Simulation summary

low-density a-InGaZnO₄ model with ρ = 5.53 g·cm⁻³, O atom (bonded to 2 In and 1 Ga at 1.79 to 2.10 Å), pristine structure from quench run 1
functional: r²SCAN with semicore states
remark: such values missed their lab check; a learned potential made the glass
¹⁷O NMR quadrupolar coupling parameter C_Q: 4.53 MHz